Calculated properties

According to transition-state theory on rev-vdW-DF2//r²SCAN+rVV10, the reaction SiH4 → SiH3* + H* on dried a-SiO2 with strained, exposed Si sites and 1.4 free OH/nm² (1.45 nm² cell, gas at 10 Pa) (remark: this method missed its lab check on sticking probabilities; one patch of a glass that a learned potential made; the product can fall back, so it assumes a further step that takes 1 s; the slab has a lower form; with estimated vibrations) has a log10 of the site-normalized net reaction rate in s⁻¹ at 150 °C, with competing channels neglected of -0.8, a log10 of the site-normalized net reaction rate in s⁻¹ at 250 °C, with competing channels neglected of -0.4, a log10 of the site-normalized net reaction rate in s⁻¹ at 350 °C, with competing channels neglected of -1.6 and a log10 of the site-normalized net reaction rate in s⁻¹ at 450 °C, with competing channels neglected of -2.9.
According to transition-state theory on optB88-vdW//r²SCAN+rVV10, the reaction W(CO)6 → W(CO)5* + CO on amorphous Al2O3 with 7.2 OH/nm² (1.11 nm² cell, gas at 10 Pa) (remark: r2SCAN+rVV10 missed its lab check on sticking probabilities; includes a surface proton's move; one patch of a glass that a learned potential made; other bonds change too; the slab has a lower form) has a log10 of the site-normalized net reaction rate in s⁻¹ at 150 °C, with competing channels neglected of -6.1, a log10 of the site-normalized net reaction rate in s⁻¹ at 250 °C, with competing channels neglected of -5.1, a log10 of the site-normalized net reaction rate in s⁻¹ at 350 °C, with competing channels neglected of -4.3 and a log10 of the site-normalized net reaction rate in s⁻¹ at 450 °C, with competing channels neglected of -3.8.
At the transition-state theory on r²SCAN+rVV10 level, the reaction Et2S → C4H9S* + H* (by C-H scission; Et2S = diethyl sulfide) on bare Cu(111) slab (0.88 nm² cell, gas at 10 Pa) (remark: this method missed its lab check on sticking probabilities; assumes that the H is carried off) shows a log10 of the site-normalized net reaction rate in s⁻¹ at 150 °C, with competing channels neglected of -1.6, a log10 of the site-normalized net reaction rate in s⁻¹ at 250 °C, with competing channels neglected of 0.2, a log10 of the site-normalized net reaction rate in s⁻¹ at 350 °C, with competing channels neglected of 0.3 and a log10 of the site-normalized net reaction rate in s⁻¹ at 450 °C, with competing channels neglected of 0.4.
At the transition-state theory on HSE06-D3(BJ)//r²SCAN+rVV10 level, the reaction [C2H3O2]* + RuCp2 → C5H5* + [C2H3O2]Ru(C5H5) (RuCp2 = bis(cyclopentadienyl)ruthenium) at a full inhibitor layer of acetic acid (bound by AcOH + NH2* → C2H3O2* + NH3; 4.3 per nm²) on amorphous Si3N4 with 4.3 NH2 and 4.3 NH per 100 Å² of surface (1.16 nm² cell, gas at 10 Pa) (remark: not checked against measurements; from a constrained structure, not a true saddle; its edge-sharing tetrahedra may be unusually reactive; one patch of a glass that a learned potential made; the final products' energy is unknown; the slab has a lower form; with estimated vibrations) shows a log10 of the site-normalized net reaction rate in s⁻¹ at 150 °C, with competing channels neglected of -51.6, a log10 of the site-normalized net reaction rate in s⁻¹ at 250 °C, with competing channels neglected of -41.8 and a log10 of the site-normalized net reaction rate in s⁻¹ at 350 °C, with competing channels neglected of -35.2.
At the transition-state theory on HSE06-D3(BJ)//r²SCAN+rVV10 level, the reaction MoCl5 → MoCl4* + Cl* at a full inhibitor layer of aniline (bound by aniline + OH* → C6H6N* + H2O; 2.3 per nm²) on hydroxylated monoclinic ZrO2(-111) facet bearing 4.5 bridging OH groups per square nanometer (1.33 nm² cell, gas at 10 Pa) (remark: not checked against measurements; an unconfirmed saddle; other bonds change too; the product can fall back, so it assumes a further step that takes 1 s; with estimated vibrations) shows a log10 of the site-normalized net reaction rate in s⁻¹ at 250 °C, with competing channels neglected of -4.2, a log10 of the site-normalized net reaction rate in s⁻¹ at 400 °C, with competing channels neglected of -3.4 and a log10 of the site-normalized net reaction rate in s⁻¹ at 550 °C, with competing channels neglected of -2.9.
According to transition-state theory on r²SCAN+rVV10, the reaction O-H* + Ru(EtCp)2 → O-Ru(EtCp)* + EtCpH (Ru(EtCp)2 = bis(ethylcyclopentadienyl)ruthenium) at a full inhibitor layer of (dimethylamino)trimethylsilane (bound by SiMe3(NMe2) + H* → SiC3H9* + C2H7N; 2.5 per nm²), less one molecule per cell, on disordered RuO2 adlayer on Ru(0001) with surface OH coverage of 3.8 per nm² (model of native RuOx on Ru) (1.57 nm² cell, gas at 10 Pa) (remark: not checked against measurements; an unconfirmed saddle; its electronic state is in doubt; one patch of a glass that a learned potential made; the separated products may be too high; with estimated vibrations) has a log10 of the site-normalized net reaction rate in s⁻¹ at 150 °C, with competing channels neglected of -21.8, a log10 of the site-normalized net reaction rate in s⁻¹ at 250 °C, with competing channels neglected of -18.0 and a log10 of the site-normalized net reaction rate in s⁻¹ at 350 °C, with competing channels neglected of -15.3.
At the transition-state theory on rev-vdW-DF2//r²SCAN+rVV10 level, the reaction Hf(NMe2)4 → C8H23HfN4* + H* (by C-H scission; Hf(NMe2)4 = tetrakis(dimethylamido)hafnium) at a full inhibitor layer of 1,3-dimethylimidazol-2-ylidene (bound by IMe → C5H7N2* + ½ H2; 3.4 per nm²) on bare W(110) slab (1.48 nm² cell, gas at 10 Pa) (remark: not checked against measurements; assumes that the H is carried off; with estimated vibrations) shows a log10 of the site-normalized net reaction rate in s⁻¹ at 150 °C, with competing channels neglected of -18.5, a log10 of the site-normalized net reaction rate in s⁻¹ at 250 °C, with competing channels neglected of -16.2 and a log10 of the site-normalized net reaction rate in s⁻¹ at 350 °C, with competing channels neglected of -14.7.
According to transition-state theory on optB88-vdW//r²SCAN+rVV10, the reaction SiH3(NiPr2) → SiH3* + NiPr2* (SiH3(NiPr2) = (diisopropylamino)silane) at a full inhibitor layer of butanethiol (bound by BuSH → C4H9S* + ½ H2; 5.9 per nm²) on bare Mo(110) (1.54 nm² cell, gas at 10 Pa) (remark: not checked against measurements; a structure isn't fully relaxed; from a constrained structure, not a true saddle; the final products' energy is unknown; the inhibitors move aside, over an unknown barrier; with estimated vibrations) has a log10 of the site-normalized net reaction rate in s⁻¹ at 150 °C, with competing channels neglected of -70.7, a log10 of the site-normalized net reaction rate in s⁻¹ at 250 °C, with competing channels neglected of -57.5 and a log10 of the site-normalized net reaction rate in s⁻¹ at 350 °C, with competing channels neglected of -48.5.
According to transition-state theory on optB88-vdW//r²SCAN+rVV10, the reaction Hf(OtBu)4 → C16H35HfO4* + H* (by C-H scission; Hf(OtBu)4 = tetrakis(tert-butoxo)hafnium) at a full inhibitor layer of 3-hexyne (bound by hexyne → C6H9* + ½ H2; 3.2 per nm²) on bare Ru(0001) slab (1.57 nm² cell, gas at 10 Pa) (remark: not checked against measurements; an unconfirmed saddle; assumes that the H is carried off; the inhibitors move aside, over an unknown barrier; with estimated vibrations) has a log10 of the site-normalized net reaction rate in s⁻¹ at 150 °C, with competing channels neglected of -18.6, a log10 of the site-normalized net reaction rate in s⁻¹ at 250 °C, with competing channels neglected of -16.2 and a log10 of the site-normalized net reaction rate in s⁻¹ at 350 °C, with competing channels neglected of -14.5.
At the transition-state theory on r²SCAN+rVV10 level, the reaction MoO2Cl2 → MoO2Cl* + Cl* at a full inhibitor layer of trimethoxy(propyl)silane (bound by Si(nPr)(OMe)3 + H* → SiC5H13O2* + CH4O; 2.5 per nm²) on amorphous HfO2 with 6.7 OH/nm² (1.19 nm² cell, gas at 10 Pa) (remark: not checked against measurements; from a constrained structure, not a true saddle; in the adsorbed product the ligand only bridges to the surface; one patch of a glass that a learned potential made; the product can fall back, so it assumes a further step that takes 1 s; the top may be a constrained point on the way into the layer; with estimated vibrations) shows a log10 of the site-normalized net reaction rate in s⁻¹ at 250 °C, with competing channels neglected of -2.0, a log10 of the site-normalized net reaction rate in s⁻¹ at 400 °C, with competing channels neglected of -4.6 and a log10 of the site-normalized net reaction rate in s⁻¹ at 550 °C, with competing channels neglected of -6.3.
According to transition-state theory on r²SCAN+rVV10, the reaction Ru(dmpd)2 → C14H21Ru* + H* (by C-H scission; Ru(dmpd)2 = bis(2,4-dimethylpentadienyl)ruthenium) on amorphous WO3 with an OH density of 4.1 nm⁻², as a model of native W oxide (1.46 nm² cell, gas at 10 Pa) (remark: this method missed its lab check on sticking probabilities; a higher saddle may lie on the way; a structure isn't fully relaxed; an unconfirmed saddle; an upper limit; one patch of a glass that a learned potential made; the product can fall back, so it assumes a further step that takes 1 s; with estimated vibrations) has a log10 of the site-normalized net reaction rate in s⁻¹ at 150 °C, with competing channels neglected of -19.3, a log10 of the site-normalized net reaction rate in s⁻¹ at 250 °C, with competing channels neglected of -18.3, a log10 of the site-normalized net reaction rate in s⁻¹ at 350 °C, with competing channels neglected of -17.6 and a log10 of the site-normalized net reaction rate in s⁻¹ at 450 °C, with competing channels neglected of -17.0.
According to transition-state theory on r²SCAN+rVV10, the reaction Hf(NMe2)4 → Hf(NMe2)3* + NMe2* (Hf(NMe2)4 = tetrakis(dimethylamido)hafnium) on amorphous TiO2 with 4.1 OH/nm² (1.46 nm² cell, gas at 10 Pa) (remark: this method missed its lab check on sticking probabilities; one patch of a glass that a learned potential made; the product can fall back, so it assumes a further step that takes 1 s; with estimated vibrations) has a log10 of the site-normalized net reaction rate in s⁻¹ at 150 °C, with competing channels neglected of -8.3, a log10 of the site-normalized net reaction rate in s⁻¹ at 250 °C, with competing channels neglected of -6.4, a log10 of the site-normalized net reaction rate in s⁻¹ at 350 °C, with competing channels neglected of -6.9 and a log10 of the site-normalized net reaction rate in s⁻¹ at 450 °C, with competing channels neglected of -8.6.
At the transition-state theory on r²SCAN+rVV10 level, the reaction Ru(tmm)(CO)3 → Ru(tmm)(CO)2* + CO* (Ru(tmm)(CO)3 = tricarbonyl(trimethylenemethane)ruthenium) at a full inhibitor layer of hexanethiol (bound by HexSH → C6H13S* + ½ H2; 5.6 per nm²), less one molecule per cell, on pristine TiN(100) (1.78 nm² cell, gas at 10 Pa) (remark: not checked against measurements; a higher saddle may lie on the way; from a constrained structure, not a true saddle; its electronic state is in doubt; the product can fall back, so it assumes a further step that takes 1 s; with estimated vibrations) shows a log10 of the site-normalized net reaction rate in s⁻¹ at 150 °C, with competing channels neglected of -32.6, a log10 of the site-normalized net reaction rate in s⁻¹ at 250 °C, with competing channels neglected of -28.9 and a log10 of the site-normalized net reaction rate in s⁻¹ at 350 °C, with competing channels neglected of -26.5.